Calculated properties

ordered Mg0.125Zn0.875S0.875Se0.125 (space group P3m1, trigonal)
functional: rMS-RPBEl
theoretical band gap: 2.26 eV

GeSSc (space group P4/nmm, tetragonal)
functional: PBEsol
theoretical band gap: 0.00 eV

F4La2S2Sr (space group I4/mmm, tetragonal), (001)-plane biaxial strain: -0.5%
functional: HISS+SOC
theoretical band gap: 3.03 eV

AgNa2Sb (space group Cmcm, orthorhombic)
functional: PBEsol
theoretical band gap: 0.54 eV